amorphous InGaZnO4 with a low mass density of 5.24 g cm⁻³, Zn atom (bonded to 4 O; 3.06 Å from the defect) at an O vacancy holding one H (charge -1; as H on metal; the missing O was bonded to 2 In and 2 Zn; nearest metals In at 1.7 Å, Zn at 1.8 Å, In at 2.1 Å, Zn at 2.3 Å and Ga at 3.4 Å) by r²SCAN (remark: not checked against measurements; a learned potential made the glass; it may ionize in a larger cell; metals trap two of the electrons, and in HSE06 such forms are almost never as stable as charge +1; without the cell's charged background, about 0.2 eV higher per unit of positive charge; with the core hole its sign may differ) -> initial-state Zn 1s binding-energy shift (relative to its element's mean in the defect-free film) -0.16 eV, initial-state Zn 1s binding-energy shift (relative to the same atom without the defect) -0.03 eV